DFT results

Li2In2TaNb3N8 [C222] by r2SCAN meta-GGA (remark: doubtful: it includes the strain energy of another functional's geometry) → ΔE_mix vs. I-4m2 LiInTa2N4 and I-4m2 LiInNb2N4 -14.49 meV per atom